AgInSe$_{2}$, (11$\bar{2}$0)-oriented film, approximately 9 Å thick, indexed in the ordered unit cell, with S on the outermost Se sites by hybrid DFT (HSE06) -> electron affinity 4.59 eV
K2AgVS4 in Fddd, (010) surface, 12.8 Å film by DFT-PBEsol -> electron affinity 3.90 eV
AgP$_{2}$BiSe$_{6}$ in R$\bar{3}$, rhombohedral, two-dimensional structure, layer count 1 by rev-vdW-DF2 (remark: doubtful) -> electron affinity 4.48 eV
Ca$_{2}$RuH$_{6}$(1 1 1) surface in Fm$\bar{3}$m, cubic, 16.4-Å-thick slab by r2SCAN+D3(BJ)-ATM -> electron affinity 1.26 eV
Mg2SeTe in P4/mmm, (110) surface, 8.6 Å film by DFT (r2SCAN) -> electron affinity 3.76 eV
Pb$_{3}$Se$_{2}$Te(1 1 0) surface in P2/m, monoclinic, 7.6-Å-thick slab by HSEsol -> electron affinity 4.07 eV
HgZn$_{2}$Se$_{3}$(0 1 0) surface in Cc, monoclinic, 18.5-Å-thick slab by DFT (LDA) -> electron affinity 4.75 eV
Li$_{2}$Ba$_{2}$SbBi(11$\bar{2}$0) surface in P$\bar{6}$m2, hexagonal, 9.8-Å-thick slab by r2SCAN+D4 -> electron affinity 2.25 eV
β-Co2As2O7 in C2/m, (110) surface, 14.9 Å film by DFT (r2SCAN) (remark: doubtful: the cells may differ in a second way, such as a distortion that only some of them made, so their differences needn't come from the stated change) -> electron affinity 4.53 eV
MgZn$_{2}$O$_{3}$(10$\bar{1}$0) surface in P$\bar{3}$m1, trigonal, 10.4-Å-thick slab by r2SCAN+D3(BJ) -> electron affinity 5.07 eV
Cu2Ge3O8 in C2/m, (110) surface, 9.7 Å film by DFT (r2SCAN) (remark: not the ground state) -> electron affinity 5.85 eV
beta-PbO$_{2}$(1 1 0) surface in P4$_{2}$/mnm, tetragonal, 14.1-Å-thick slab by r2SCAN+rVV10 -> electron affinity 7.65 eV